Calculated properties

MgP6N12H4 in Cmce
functional: r2SCAN
Mg rms displacement from equilibrium along a, ⟨u_a²⟩^(1/2), at 298 K: 0.081 Å
square root of the b-axis mean-square displacement of Mg at 298 K: 0.078 Å
u_rms,∥c(Mg, 298 K): 0.085 Å
P rms displacement from equilibrium along a, ⟨u_a²⟩^(1/2), at 298 K: 0.059 Å
square root of the b-axis mean-square displacement of P at 298 K: 0.052 Å
u_rms,∥c(P, 298 K): 0.059 Å